With mBEEF, we obtain for a (0 0 1) slab of cadmium metagermanate (CdGeO3) (space group C2/c, No. 15) (10.5 Å film) (remark: doubtful: it includes the strain energy of another functional's geometry) an E_surf of 0.76 J/m^2.